Computed values

* ordered In0.5Al0.25Ga0.25N [P3m1]: PBEsol (remark: doubtful: the cell and its end members may not have kept one structure) alloy formation enthalpy from the P3m1 parent compounds InGaN2 and InAlN2 1.453 meV atom⁻¹